crystal & case & method & Hirshfeld charge on Ge [e] & sum of Hirshfeld atomic charges within each CH3 ligand [e] & Hirshfeld partial charge on the N(CH(CH₃)₂)₂ ligand [e] \\
\hline
gaseous GeMe3(NiPr2) & name: (diisopropylamino)trimethylgermane & ωB97X-D3(BJ) & 0.43 & -0.10 & -0.14 \\